DFT results

Calculations on a free-standing ZrO2 slab (parent phase: tetragonal P42/nmc, orientation: (101), cation layers: 6) (indexing cell: 3.6 × 3.6 × 5.2 Å, adsorbates: none) with PBEsol on r2SCAN+rVV10 geometries (remark: not checked against measurements) yield a surface formation energy (mean of both faces) of 1.19 J m⁻², a ΔE vs. bulk monoclinic (P21/c) of 360.6 meV per cation, a polymorph energy of the bulk from which the slab was cut, measured from the monoclinic (P21/c) bulk of 78.7 meV per cation and an absolute vacuum-level difference between the two surfaces of 0.00 eV.